With r2SCAN+rVV10, we obtain for wurtzite-structure AlN with 6.25% cation-site occupancy by zirconium and 2.08% charge-compensating metal-site vacancies ((0001) film, +1% biaxial strain, one Al44Zr3N48 SQS) a mean bond length of Zr of 2.066 Å.